{"formula": "CaMg7SeSTe6", "sg": "Pm", "xc": "r2SCAN", "remark": "doubtful: the cell and its end members may not have kept one structure", "ΔE_mix vs. Pm Mg8SeSTe6 and Pm Ca8SeSTe6 [meV atom⁻¹]": 24.70}